Computed values

DFT (r2SCAN) run on F on O's site in amorphous InGaZnO4 (cooled at 3 K/ps), at an O site originally bonded to Zn at 1.98 Å, In at 2.15 Å, In at 2.17 Å, In at 2.19 Å (remark: a learned potential made the glass; not checked against measurements; one site in one model) finished: transition level (-1/+1) below E_c = -1.44 eV
hybrid DFT (HSE06) run on Ge, substitutional Mo, M_tot = 2 μ_B at q = 0, M_tot = 1 μ_B at q = -1 (remark: the spin is unsure; such values missed their lab check) finished: luminescence band width at 0 K for capture of a hole by the defect with charge -1 = 0.08 eV
HSE06 on r²SCAN geometries run on amorphous oxide of Ga and Zn in the atomic ratio 1:1, O atom (bonded to 2 Ga and 1 Zn; 2.99 Å from the defect) at an O vacancy holding one H (charge -1; as H on metal; the missing O was bonded to 1 Ga and 3 Zn; nearest metals Ga at 1.5 Å, Zn at 1.7 Å, Zn at 1.8 Å, Zn at 2.0 Å and Ga at 3.3 Å) (remark: such values missed their lab check; a learned potential made the glass; metals trap two of the electrons, and in HSE06 such forms are almost never as stable as charge +1) finished: C_Q(¹⁷O) = 4.36 MHz
r²SCAN+rVV10 run on tetragonal (P42/nmc) ZrO2 with N on 3.12% of the anion sites and H on 3.12% of the anion sites, Zr32O60N2H2 supercell, cell shape and volume relaxed to zero stress (remark: not checked against measurements) finished: mean high-frequency relative permittivity = 5.28
transition-state theory on optB88-vdW//r²SCAN+rVV10 (no better than guessing on published processes) run on bare Mo(110) versus amorphous SiO2 with 4.1 OH per nm², initial uptake of tricarbonyl(cycloheptatriene)molybdenum after the inhibitor pyridine (100 Pa; a full layer wherever it stays), precursor at 10 Pa (remark: r2SCAN+rVV10 missed its lab check on sticking probabilities; first steps on ideal surfaces, not a film's selectivity; one patch of a glass that a learned potential made; the limits are for a further step that takes 1 s or no time; the slab has a lower form; this approach missed its lab check on selectivity; uptake on Mo(110) is rough; uptake on SiO2 may be too low) finished: lower bound on log10 of the ratio of uptake rates, Mo(110) to SiO2, at 150 °C = -39.7, lower bound on log10 of the ratio of uptake rates, Mo(110) to SiO2, at 250 °C = -30.7, lower bound on log10 of the ratio of uptake rates, Mo(110) to SiO2, at 350 °C = -26.1, log10(uptake rate on Mo(110) / uptake rate on SiO2) at 150 °C, upper limit = -36.0, log10(uptake rate on Mo(110) / uptake rate on SiO2) at 250 °C, upper limit = -27.1, log10(uptake rate on Mo(110) / uptake rate on SiO2) at 350 °C, upper limit = -21.0
LAK + Boltzmann transport run on bcc Mo(100) slab with one Si adsorbate atom per surface supercell, cell cross-section parallel to the surface: 159 Å² (remark: the same calculation in r2SCAN missed its lab check; the bare face reconstructs in this cell) finished: 1 − p, with p the Fuchs specularity parameter (0 for specular reflection) = 0.741, (ρ − ρ_bulk)·d per surface of a thick film = 9.96 μΩ cm nm, defect cross-section for diffuse scattering = 17.1 Å², defect-induced increase in the resistivity-thickness product, scaled to a defect density of 1 nm⁻² = 2.30 μΩ cm nm
PBEsol + defect scattering theory run on TiSi2 (space group Cmcm), W on Si's site, the 4c Si site whose nearest neighbor is Si at 2.38 Å (remark: not checked against measurements) finished: direction-averaged residual resistivity per atomic percent in the dilute limit = 39.2 μΩ cm per at.%
r²SCAN+rVV10 with HSE06 band edges run on cubic ordered In0.75Al0.25As (space group P-43m, #215), S incorporated on the As sublattice, chemically ordered alloy, growth conditions giving the lowest formation energy, Δμ(S) = -1.77 eV, Δμ(As) = -0.72 eV with respect to elemental S and As (remark: not checked against measurements) finished: defect formation energy of the +1 charge state for E_F at the valence band edge = -0.24 eV, formation energy ΔE_f with the Fermi level at the center of the bandgap = 0.28 eV
transition-state theory on optB88-vdW//r²SCAN+rVV10 run on OH-terminated amorphous HfO2 (6.7 OH nm⁻²), reaction MoCl5 → MoCl4* + Cl* at a full inhibitor layer of ethanol (bound by EtOH + OH* → C2H5O* + H2O; 5.9 per nm²), at a gas pressure of 10 Pa, in a 1.19 nm² simulation cell (remark: not checked against measurements; a product has no bond to the surface, and might desorb; a surface atom is drawn up, over an unknown barrier; from a constrained structure, not a true saddle; one patch of a glass that a learned potential made; the product can fall back, so it assumes a further step that takes 1 s; with estimated vibrations) finished: log10 of the net rate per site in s⁻¹ at 250 °C, for this reaction in the absence of competing ones = -9.2, log10 of the net rate per site in s⁻¹ at 400 °C, for this reaction in the absence of competing ones = -7.6, log10 of the net rate per site in s⁻¹ at 550 °C, for this reaction in the absence of competing ones = -7.1
HSE06-D3(BJ)//r²SCAN+rVV10 run on amorphous Si2N2O with surface coverages of 1.7 nm⁻² for NH2, 3.4 nm⁻² for OH and 3.4 nm⁻² for NH, reaction O-H* + HfCl4 → O-HfCl3* + HCl, 1.18 nm² supercell (remark: not checked against measurements; its edge-sharing tetrahedra may be unusually reactive; one patch of a glass that a learned potential made; the adsorbed by-product has given its proton to another atom; the slab has a lower form) finished: E(adsorbed products) − E(separated reactants) = -1.27 eV, energy cost of desorbing the volatile by-product = 0.73 eV
ωB97X-D3(BJ) run on gaseous Sb(NMe2)2⁻, singlet, anion of: bis(dimethylamido)antimony finished: zero-point energy correction = 4.404 eV
PBEsol ΔSCF on r²SCAN+rVV10 geometries run on pristine ruthenium (0001) substrate, surface Ru atom (bonded to H and 9 Ru; level with the adsorbate-free surface's top heavy atom) beside reacted Ta(NMe2)5 (split into C8H24N4Ta (on Ru) and C2H6N (on Ru)), surface coverage 0.99 nm⁻² (remark: its lab check passed, but had no case like this; other products may be lower) finished: Ru 3d5/2 core-electron binding energy (CEBE) from E_F on a scale anchored to one measured line = 279.72 eV, Ru 3d5/2 relative binding energy (substrate line set to zero) = -0.27 eV